- chalcopyrite LiAlTe$_{2}$: r²SCAN+D3(BJ) electron effective mass m* 0.38 m₀
- V4Ru3Co (space group P4/mmm), (110) surface, 8.4 Å film: GGA-PBEsol net magnetic moment μ 0.04 Bohr magnetons per atom
- Sr3CaZn4 (space group P4/mmm): BEEF-vdW N(E) within ~0.4 eV of E$_{F}$ 0.714 states/eV per atom
- ScBi$_{2}$InO$_{6}$ (space group R3), cadmium-for-scandium substitution, 14.3% Cd substitution: HSE (remark: doubtful: the run may have ended in a false, metastable or unconverged electronic or spin state) calculated max. energy gap near E$_{F}$ 3.874 eV, calculated E$_{LUMO}$ − E$_{HOMO}$ 0.000 eV, maximum site-projected spin moment 0.081 μB
- MgZn$_{6}$Se$_{7}$ (space group R3m), neutral zinc vacancy (site 3 of 6), 42-atom cell, μ$_{i}$ = μ$_{i}$(pure element): PBEsol+D3 (remark: doubtful: it includes the strain energy of another functional's geometry) defect formation enthalpy ΔH$_{f}$ 3.40 eV
- Ga6Al2N5As3 (space group P1), neutral As interstitial, 32-atom cell, from the pure elements: r²SCAN+SOC (remark: doubtful: it includes the strain energy of another functional's geometry) defect formation enthalpy ΔH$_{f}$ 3.27 eV
- V$_{4}$Cr (space group R-3m), (10-11) slab, 10.3 Å thick layer: r²SCAN+rVV10 surface energy 3.37 J m⁻²
- PtAu5Ag4 (space group P4/mmm), (110) surface, 8.1 Å film: HSE electron work function 4.63 eV
- TiSi$_{7}$C$_{8}$ (space group P3m1), nitrogen-for-carbon substitution (site 4 of 8), 12.5% N substitution: MN15-L calculated E$_{LUMO}$ − E$_{HOMO}$ 0.000 eV
- Ta3W2Mo (space group P3m1), (11-20) surface, 9.1 Å film: HSE electron work function 4.87 eV
- KAg$_{2}$SbSe$_{4}$ (space group I-42m): r²SCAN+D4 calculated band gap E$_{g}$ 0.52 eV
- Fe$_{5}$CoNi$_{4}$ (space group P4/mmm): r²SCAN+rVV10 (remark: doubtful: it includes the strain energy of another functional's geometry) heat of formation -0.08 eV/atom
- Mg$_{2}$Pd$_{3}$Sn$_{3}$ (space group P6$_{3}$/mcm): GGA-PBEsol N(E) within ~0.4 eV of E$_{F}$ 0.334 states/eV per atom
- TbCo2B2 (space group I4/mmm), (100) surface, 3.5 Å film: PBEsol+DMFT (remark: not the ground state; 4f levels left out) calculated band gap E$_{g}$ 0.00 eV
- Ag$_{4}$Al$_{3}$ (space group R-3m), (11-20) slab, 7.2 Å thick layer: GGA-PBEsol calculated band gap E$_{g}$ 0.00 eV
- Hf$_{2}$AlB$_{6}$ (space group P6/mmm), (10-10) slab, 18.5 Å thick layer: r²SCAN+SOC N(E) within ~0.2 eV of E$_{F}$ 0.234 states/eV per atom
- LaRhSb2 (space group P4/nmm), (101) surface, 12.0 Å film: HSEsol electron work function 4.19 eV
- chalcopyrite CdSnP$_{2}$ (space group I-42d), bismuth-for-cadmium substitution, 1/8 substitution: mTASK calculated max. energy gap near E$_{F}$ 0.682 eV, calculated E$_{LUMO}$ − E$_{HOMO}$ 0.000 eV [lab value: undoped CdSnP2 (chalcopyrite, I-42d): band gap 1.17 eV (direct, lowest interband transition A)]
- WCr$_{2}$PtN (space group P4/mmm), neutral chromium vacancy, 40-atom cell, μ$_{i}$ = μ$_{i}$(pure element): r²SCAN defect formation enthalpy ΔH$_{f}$ 0.57 eV
- NaLiSiH$_{6}$ (space group P312), neutral lithium vacancy, periodic cell with 72 atoms: DD-RSH-CAM calculated max. energy gap near E$_{F}$ 3.149 eV, calculated E$_{LUMO}$ − E$_{HOMO}$ 0.000 eV, total magnetic moment per cell 1 μB, maximum site-projected spin moment 0.052 μB
- MgCrP$_{2}$O$_{7}$ (space group C2), neutral oxygen vacancy (site 3 of 4), periodic cell with 33 atoms: HSE average outward movement of the atoms coordinating the defect site -0.168 Å, maximum host-atom displacement 0.198 Å
- Mg$_{3}$Y$_{3}$AgZn$_{2}$ (space group P-62m), (10-10) slab, 19.4 Å thick layer: GGA-PBEsol electron work function 3.16 eV
- Ta$_{2}$NbWC$_{3}$ (space group R3m), (11-20) slab, 7.7 Å thick layer: optPBE-vdW electron work function 4.25 eV
- Y$_{16}$Sc$_{3}$Al$_{5}$O$_{36}$ (space group P1): GGA-PBEsol B$_{0}$ 128 GPa